Computed values

RbAgO2 (Pmmm) was studied in DFT-PBEsol, where its mean atomic volume equals 17.0 Å3/atom.
BaZrSi2O7 (C2) was studied in DFT-PBEsol, where its mean atomic volume equals 13.4 Å3/atom.